Calculated properties

[PET-OMAD-S (machine-learned potential)] silver tetrathiophosphate (P-43m): bulk modulus = 64 GPa